Calculated properties

| formula | symmetry | method | optical constant k of the film at 365 nm | Re(ñ) of the film at 365 nm |
|---|---|---|---|---|
| Ag2BeSiTe4 | I-4 | r²SCAN with the gap of HSE06, with independent particles | 0.89 | 3.74 |
| Sc2GeO5 | C2/c | r²SCAN with the gap of HSE06, with independent particles | 0.00 | 1.97 |
| yttrium hafnium nitride (Y2Hf3N4) | #164 | r²SCAN, with independent particles | 0.99 | 2.16 |
| Sr-Au-Zn compound SrAu8Zn4 | #139 | r²SCAN, with independent particles | 2.14 | 1.15 |
| rock-salt ZrSe | Fm-3m | r²SCAN+rVV10, with independent particles | 1.48 | 0.61 |
| BiCrO3 | C2/c | r²SCAN with the gap of HSE06, with independent particles | 0.03 | 2.84 |
| hafnium titanium carbide (Hf2TiC2) | #12 | r²SCAN, with independent particles | 1.95 | 2.58 |
| PbPr3Te2 | Immm | r²SCAN, with independent particles | 1.65 | 2.55 |
| HfTaN | P3m1 | r²SCAN, with independent particles | 2.38 | 2.58 |
| Sc4SbTe3 | #194 | r²SCAN, with independent particles | 1.48 | 2.81 |
| Gd-Ag-Cd compound GdAg4Cd | #216 | r²SCAN, with independent particles | 2.73 | 1.52 |
| Tl4Si5O12 | #15 | r²SCAN with the gap of HSE06, with independent particles | 0.00 | 1.99 |
| lanthanum iron oxide (La3FeO6) | #36 | r²SCAN+U with the gap of HSE06, with independent particles | 0.00 | 2.13 |
| Lu-Ag-Hg compound Lu4AgHg3 | #139 | r²SCAN+rVV10, with independent particles | 2.54 | 2.08 |
| Sc3ZrN4 | Cmmm | r²SCAN, with independent particles | 0.93 | 2.79 |
| K2TeO3 | P-3 | r²SCAN with the gap of HSE06, with independent particles | 0.00 | 1.82 |